First-principles data

substrate-free HfO₂ film 6 cation layers thick, cut parallel to the (110) plane of the tetragonal P42/nmc crystal, each surface loses 2 O per 26 Å² cell and gains 2 F per O lost, hkl referred to a 3.6 × 3.6 × 5.2 Å cell; r²SCAN+rVV10 (remark: not checked against measurements); E_rel of the parent crystal (reference: bulk monoclinic P21/c): 127.8 meV per cation
substrate-free ZrO₂ film 8 cation layers thick, cut parallel to the (100) plane of the tetragonal P42/nmc crystal, each surface loses 3 O per 37 Å² cell and gains 2 F per O lost, hkl referred to a 3.6 × 3.6 × 5.2 Å cell; one-shot HSE06 on r²SCAN+rVV10 orbitals and geometries (remark: not checked against measurements); E_rel of the parent crystal (reference: bulk monoclinic P21/c): 96.6 meV per cation